The (010) surface of Ba3Ga2Ge2 (Immm) (5.0 Å film) was studied in HSEsol, where its work function φ equals 2.22 eV.